DFT results

With r²SCAN+rVV10, we obtain for the reaction Hf(NMe2)4 → C8H23HfN4* + H* (by C-H scission; Hf(NMe2)4 = tetrakis(dimethylamido)hafnium) at a full inhibitor layer of butanethiol (bound by BuSH → C4H9S* + ½ H2; 5.4 per nm²) on bare (111) face of platinum (slab cell with a surface area of 1.67 nm²) (remark: a surface atom is drawn up, over an unknown barrier; an unconfirmed saddle) a TS bond length of the reacting C–H pair of 1.99 Å, a TS bond length of the reacting H–Pt pair of 1.64 Å and a TS bond length of the reacting C–Pt pair of 3.57 Å.
Calculations on single-atom F adsorbate on the mixed Co+Si termination of CoSi(100) with detailed balance with unit sticking on rev-vdW-DF2 (remark: this method missed its lab check on binding energies) yield a lg(k_des/s⁻¹) at T = 200 °C of -38.5, a lg(k_des/s⁻¹) at T = 300 °C of -29.3 and a lg(k_des/s⁻¹) at T = 400 °C of -22.8.
Calculations on AlN(0001), with NH2 on three in four of the top Al atoms and NH3 on the rest, after adsorbing 8.0 HF per nm² (1.00 nm² cell) with r²SCAN+rVV10 (remark: the polar slab has an unscreened field) yield a mean Bader charge before the modification, lifted surface N bonded to 1 H of the added atoms of -1.51 e and a final mean Bader charge on lifted surface N with 1 bonds to added H of -1.14 e.
Calculations on benzotriazole adsorbed on bare θ-TaN(0001), ending in Ta (adsorbed as the whole molecule, 1.12 per square nanometre) with r²SCAN+rVV10 (remark: the surface is metastable, as it has a lower form) yield an adsorbate charge state from Bader charge analysis (net charge, electron gain negative) of -2.77 e and a work function change upon adsorption of -1.51 eV.
Calculations on the surface reaction SiClCH₃* → SiCH₃* + Cl* on the Si-terminated PtSi(011) surface (axes b < a < c) with r²SCAN+rVV10//rev-vdW-DF2 (remark: the same calculation in rev-vdW-DF2 missed its lab check) yield a barrier height from the adsorbed reactant to the transition state of 0.23 eV.
Calculations on polar o-HfO₂ with 6.25% of the cations replaced by Ce ((111) layer under equibiaxial strain of -3%, one Hf₃₀Ce₂O₆₄ special quasi-random cell, domain-wall-free switching through Pbcm with oxygen displaced across the cation layers) with LDA (remark: the same calculation in r2SCAN+rVV10 missed its lab check; real films switch at far lower fields) yield an intrinsic coercive field from the maximum slope of the switching path, forward of 18.5 MV/cm and an intrinsic switching field from the maximum slope of the energy path, backward of 16.7 MV/cm.
Calculations on a substrate-free HfO₂ film 2 cation layers thick, cut parallel to the (101) plane of the tetragonal P42/nmc crystal (each surface loses 4 O per 45 Å² cell and gains 2 F per O lost, hkl referred to a 3.6 × 3.6 × 5.2 Å cell) with r²SCAN+rVV10 (remark: not checked against measurements; the film left that phase as it relaxed, and what it became depends on the search; the phase may yet survive in DFT) yield an interlayer separation Δz between cation planes 1 and 2 (plane 1 at the surface, two-face average) of 3.696 Å.
With PBE0-D3(BJ)/SMD//B3LYP-D4, we obtain for the Ge–H oxidation reaction of GeF₃-H with the HO₂⁻ ion in aqueous solution (3 more waters included explicitly, 1 mol dm⁻³ etchant, oxidation proceeds stepwise) (remark: this method missed its lab check; the change with temperature is unreliable; ωB97M-V's barriers for Ge and SiGe are far above those from measured etch rates) a per-bond log10 TST rate (rate in s⁻¹) for 1 M etchant at T = 80 °C of -2.7.
Calculations on the entrance-channel complex of the gas-phase RhCl₃ + SiH₄ → RhH(SiH₃)Cl₃ oxidative addition (in the singlet electronic state) with r²SCAN-D4//ωB97X-D3(BJ) (remark: not checked against measurements; a ground state's spin is unsure) yield a relative enthalpy ΔH at 298 K (isolated reactants taken as zero) of -58.4 kJ/mol.
Calculations on the gas-phase reaction Zr(tBu)(NMe2)3 → ZrH(NMe2)3 + Me2C=CH2 with PBE0-D3(BJ) yield an imaginary frequency of the transition state (absolute value) of 274 cm⁻¹, a dTS(C-H), breaking bond of 1.805 Å, a dTS(Zr-C), breaking bond of 2.560 Å and a Zr-H distance of the forming bond at the TS of 1.888 Å.
Calculations on the perovskite modification of KTaO₃ (epitaxial (001) film, -2% in-plane biaxial strain, P4mm symmetry, axes apc ≤ bpc) with PBEsol on r²SCAN+rVV10 geometries (remark: not checked against measurements) yield an average BEC of K along a of 1.16 e, an average Born effective charge of K along the b axis of 1.16 e, a mean Z*cc(K) of 1.17 e, an average BEC of Ta along a of 8.57 e, an average Born effective charge of Ta along the b axis of 8.57 e and a mean Z*cc(Ta) of 7.38 e.
Calculations on the reaction [C6H18NSi2]* + Ru(EtCp)2 → EtCp* + [C6H18NSi2]Ru(EtCp)* (Ru(EtCp)2 = bis(ethylcyclopentadienyl)ruthenium) at a full inhibitor layer of hexamethyldisilazane (bound by SiMe3(NHSiMe3) → Si2C6H18N* + ½ H2; 1.7 per nm²), less one molecule per cell, on clean (100) surface of TiN (slab cell with a surface area of 1.78 nm²) with r²SCAN+rVV10 (remark: not checked against measurements; from a constrained structure, not a true saddle; its electronic state is in doubt) yield a ΔE‡ relative to the separated reactants of 2.40 eV and a ΔE‡ (from the adsorbed state) of 3.73 eV.
Calculations on the gas-phase reaction Zr(NMe2)3(OiPr) → Zr(NMe2)2(OiPr) + NMe2 with a collision-limit estimate on r²SCAN-D4//PBE0-D3(BJ) (remark: not checked against measurements) yield an upper limit of log10 k∞ (k∞ in s⁻¹) at 200 °C of -17.6, an upper limit of log10 k∞ (k∞ in s⁻¹) at 300 °C of -11.1 and an upper limit of log10 k∞ (k∞ in s⁻¹) at 400 °C of -6.5.
With r²SCAN+rVV10, we obtain for the reaction O-H* + Mo(NtBu)2(NMe2)2 → O-Mo(NtBu)(NHtBu)(NMe2)2* (Mo(NtBu)2(NMe2)2 = bis(tert-butylimido)bis(dimethylamido)molybdenum) on m-ZrO₂(-111) hydroxylated with 4.5 bridging OH nm⁻² (slab cell with a surface area of 1.33 nm²) (remark: this method missed its lab check on barriers) a ΔE‡ relative to the separated reactants of -1.92 eV.
Calculations on an O atom (of a hydroxyl; neighbours Zn at 1.97 Å (which has 4 O), In at 2.15 Å (5 O), Zn at 2.24 Å (4 O); H at 1.005 Å; 1.0 Å from the defect) at interstitial H (charge +1; as a hydroxyl; nearest metals Zn at 2.4 Å, In at 2.5 Å, Zn at 2.6 Å, In at 2.7 Å and Ga at 3.0 Å) in amorphous phase of In-Ga-Zn-O with 4:2:3 cation stoichiometry (broadened by 1 eV, energy scale aligned to the experimental peak of ZnO) with r²SCAN with half a core hole (remark: not checked against measurements; a learned potential made the glass) yield a σ_peak (O K-edge absorption, 1st of 2 peaks) of 0.79 Mb and a X-ray absorption cross-section σ at the 2nd of 2 O K-edge peaks of 1.24 Mb.
Calculations on cerium-doped tetragonal-phase Hf₀.₅Zr₀.₅O₂ (P42/nmc), doping level 6.25% of cation sites (lattice-matched to the polar phase's (001) plane under 0% biaxial strain, own minimum-energy orientation, cation disorder from a single Hf₁₅Zr₁₅Ce₂O₆₄ SQS) with r²SCAN+rVV10 yield an average effective coordination number of Ce of 7.5, an average bond distance of Ce to its bonded neighbors of 2.292 Å, an average effective coordination number of Hf of 6.3, an average bond distance of Hf to its bonded neighbors of 2.134 Å, an average effective coordination number of Zr of 6.5 and an average bond distance of Zr to its bonded neighbors of 2.150 Å.
Calculations on the Σ39 (752)[-111] symmetric tilt grain boundary in fcc Cu with r²SCAN yield a min. Cu-Cu interatomic distance, d_min of 2.25 Å.
Calculations on the gas-phase reaction LaCp3(py) → LaCp3 + pyridine (py: pyridine) with r²SCAN-D4//PBE0-D3(BJ) (remark: not checked against measurements) yield a BDE at 298 K of 78.8 kJ/mol.
With PBEsol ΔSCF on r²SCAN geometries, we obtain for a native C interstitial (Cᵢ) in C [Fd-3m] (charge -2, atom: C with 4 C at 1.33 to 1.60 Å, part of the defect) (remark: such values missed their lab check) a C 1s binding energy shift with respect to the pristine bulk of -3.93 eV.
Calculations on the 72 In atoms in amorphous In₂O₃ (pristine, quenched model 2) with r²SCAN (remark: not checked against measurements; a learned potential made the glass) yield an rms deviation of per-atom initial-state In 1s shifts from their mean of 0.24 eV, a most negative In 1s core-level binding-energy shift from the average (initial-state approximation) of -0.58 eV and a most positive initial-state In 1s chemical shift from the average binding energy of these indium atoms of 0.56 eV.
Calculations on the reaction [C5H6N]* + Ru(tmm)(CO)3 → [C5H6N]Ru(tmm)(CO)2* + CO (Ru(tmm)(CO)3 = tricarbonyl(trimethylenemethane)ruthenium) at a full inhibitor layer of pyridine (bound by pyridine + H* → C5H6N*; 1.4 per nm²) on amorphous TiO2 with 4.1 OH per nm² (1.46 nm² cell) with rev-vdW-DF2//r²SCAN+rVV10 (remark: not checked against measurements; from a constrained structure, not a true saddle; one patch of a glass that a learned potential made; the reference layer relaxed to a lower form) yield a ΔE‡ relative to the separated reactants of 1.95 eV and a ΔE‡ (from the adsorbed state) of 2.55 eV.
With DD-RSH-CAM, we obtain for a F-for-Se substitution (F_Se) in cadmoselite (CdSe) a d_min(F–Cd), q = +1 of 2.35 Å and an off-center displacement of F (charge state +1) of 0.56 Å.
With RPBE, we obtain for fluorine impurity at the (10-11)[1-210] symmetric tilt boundary in hexagonal close-packed ruthenium (solute concentration at the boundary of 1 atom/0.66 nm²) (remark: only its sign in r2SCAN was checked against measurements) a change in ideal work of separation per segregant atom, Rice-Wang thermodynamic model, segregant remaining at its as-fractured site (negative if embrittling) of -3.21 eV.
Calculations on solid Si12H12O18 (SMILES O1[SiH]2O[SiH]3O[SiH]4O[SiH]1O[SiH]1O[SiH](O2)O[SiH]2O[SiH]5O[SiH](O[SiH](O2)O3)O[SiH](O[SiH](O5)O1)O4) (molecular crystal, space group Pbca, 8 formula units per primitive cell) with r²SCAN+rVV10//rev-vdW-DF2 (remark: the same calculation in rev-vdW-DF2 missed its lab check on differences between like compounds) yield a static energy of sublimation ΔE_sub, phonons and molecular vibrations excluded of 147.6 kJ/mol and a sublimation enthalpy at 298 K from the static energy with a −2RT correction of 142.6 kJ/mol.
Calculations on the gas-phase ion-pair formation e⁻ + SiCpMe2 → SiCpMe⁺ + CH3⁻ + e⁻ with CCSD(T)//ωB97X-D3(BJ) (remark: not checked against measurements) yield a minimum energy thermochemically required for the reaction at 0 K of 9.30 eV.
Calculations on AlCl₃ adsorbed on the Ir(111) surface with rev-vdW-DF2 (remark: this method missed its lab check) yield an energy of adsorption (negative = exothermic) of -2.06 eV and a formation energy with Al(s), HCl(g) and H₂(g) as reference states of -5.06 eV.
With B2GP-PLYP-D3(BJ)//ωB97X-D3(BJ), we obtain for gaseous CFCl2 (name: dichlorofluoromethyl radical) (remark: not checked against measurements) a vertical ionization energy of 9.20 eV, a vertical electron affinity EA_v of 0.59 eV and a vertical detachment energy (VDE) of the anion of 3.27 eV.
Calculations on the gas-phase reaction MoCl5 + SiH(OSiH3)3 → Mo(Si(OSiH3)3)Cl4 + HCl (second reactant: a molecular model of a hydride; surface modeled: silica) with transition-state theory with Eckart tunneling on r²SCAN-D4//ωB97X-D3(BJ) (remark: not checked against measurements; another of the model's groups binds in the highest saddle, which may lie too low) yield a log10 rate constant (cm3 molecule-1 s-1, 100 °C, high-P limit) of -25.6, a log10 rate constant (cm3 molecule-1 s-1, 200 °C, high-P limit) of -23.6, a log10 rate constant (cm3 molecule-1 s-1, 300 °C, high-P limit) of -22.2 and a log10 rate constant (cm3 molecule-1 s-1, 400 °C, high-P limit) of -21.2.
With rev-vdW-DF2//r²SCAN+rVV10, we obtain for the reaction NH2* + H* → NH3(g) (recombinative desorption) at an adatom and the nearest rest atom (N-H and Ga-NH2) on otherwise H-covered GaN(0001)-(2×2) N-adatom surface (lateral cell area of 1.05 nm²) (remark: not checked against measurements) a reaction energy to the separated products of 2.92 eV, a reaction energy to the adsorbed products, before desorption of 1.50 eV and an energy of desorption of the gaseous product of 1.42 eV.
With PBEsol, we obtain for Si-substituted Hf site in an a-HfO₂ layer stack contacted by TaN(001) electrodes (2.4 Å from the terminating plane of the electrode at interface 1, local bonding 1 N + 6 O, density per area 8.0×10¹³ cm⁻²) (remark: one site in one model; includes a wider rearrangement of the stack; not checked against measurements) a formation energy ΔE_form at μe = electrode Fermi energy (reference phases: Si and HCP Hf) of 2.92 eV.
Calculations on the gas-phase dissociative electron attachment e⁻ + NEt3 → CH3CH2N(CH2)CH2CH3⁻ + CH3 (parent molecule: triethylamine) with ωB97M-V//ωB97X-D3(BJ) (remark: not checked against measurements) yield a minimum energy thermochemically required for the reaction at 0 K of 3.57 eV.
Calculations on a Ga atom (bonded to 4 O; 3.16 Å from the defect) at an O vacancy (charge +2; the missing O was bonded to 2 In and 2 Zn; nearest metals Zn at 2.1 Å, In at 2.3 Å, In at 2.4 Å, Zn at 2.6 Å and Ga at 3.2 Å) in amorphous InGaZnO₄ with LAK on r²SCAN geometries (remark: such values missed their lab check; a learned potential made the glass) yield a nuclear quadrupole coupling constant C_Q of ⁷¹Ga of 26.7 MHz.